Calculated properties

Calculations on LiFeO2 (No. 141) (spins parallel) with MS0 yield a computed energy gap of 0.0 eV.
Calculations on Co4AsP3S4 (No. 8) with PBEsol yield a computed energy gap of 0.0 eV.